First-principles data

Ru at the Σ17 (530)[001] symmetric tilt boundary in bcc Mo, 0.87 nm² per solute atom by RPBE (remark: only its sign in r2SCAN was checked against measurements) -> Rice-Wang change in work of separation per solute atom, solute left in its as-cleaved position (negative if embrittling) 0.11 eV
Cr at the (10-12)[1-210] symmetric tilt grain boundary in hcp Ru, one solute atom per 0.69 nm² by RPBE (remark: only its sign in r2SCAN was checked against measurements) -> Rice-Wang change in work of separation per solute atom, solute left in its as-cleaved position (negative if embrittling) 0.41 eV
titanium at the Σ7 (321)[$\bar{1}$11] symmetric tilt grain boundary in fcc copper, 0.96 nm² per solute atom by DFT-PBEsol (remark: only its sign in r2SCAN was checked against measurements) -> Rice-Wang change in work of separation per solute atom, solute left in its as-cleaved position (negative if embrittling) 0.77 eV
S substituting for Al at the (112)[1-10] symmetric tilt grain boundary in θ-CuAl2, one solute atom per 0.83 nm² by DFT-PBEsol (remark: not checked against measurements; the fracture surfaces are metastable) -> Rice-Wang change in work of separation per solute atom, solute left in its as-cleaved position (negative if embrittling) -1.31 eV
Si substituting for Al at the Σ3 (112)[1$\bar{1}$0] symmetric tilt grain boundary in NiAl with the CsCl structure, 0.80 nm² per solute atom by RPBE (remark: not checked against measurements) -> effect of solute on work of separation, per solute atom, Rice-Wang (positive = cohesion-enhancing, negative = embrittling), ground-state solute site on either fracture surface -0.35 eV
Al-site S at the [001] symmetric tilt Σ5 (210) boundary in the L1₂ intermetallic Al$_3$Sc, 1.12 nm² per solute atom by RPBE (remark: not checked against measurements) -> effect of solute on work of separation, per solute atom, Rice-Wang (positive = cohesion-enhancing, negative = embrittling), ground-state solute site on either fracture surface -1.51 eV
interfacial Ti at coincident Cu(111)/w-AlN(000$\bar{1}$) (N-terminated), area per solute 0.72 nm², supercell with 13:9 surface cells, rotation angle 13.9°, in-plane strains in AlN of -2.2% and -2.2% by RPBE (remark: the same calculation in r2SCAN missed its lab check; an idealized interface, with no sites tried inside the AlN; the fracture surfaces are metastable; the conductor would break within itself first) -> change in ideal work of separation per segregant atom, Rice-Wang thermodynamic model, segregant on the Cu fracture surface (negative if embrittling) 1.51 eV
oxygen at the Σ7 (321)[$\bar{1}$11] symmetric tilt grain boundary in fcc rhodium, 0.81 nm² per solute atom by RPBE (remark: only its sign in r2SCAN was checked against measurements) -> Rice-Wang change in work of separation per solute atom, solute left in its as-cleaved position (negative if embrittling) -2.32 eV
F segregant at the Ti-terminated Mo(110)/TiN(111) coincidence interface, area per solute 0.98 nm², supercell with 14:13 surface cells, rotation angle 0.8°, in-plane strains in TiN of 0.2% and -2.7% by RPBE (remark: the same calculation in r2SCAN missed its lab check; an idealized interface, with no sites tried inside the TiN) -> solute-induced change in the work of separation per solute atom in the Rice-Wang model, solute on the TiN side after fracture (negative = embrittling) -3.78 eV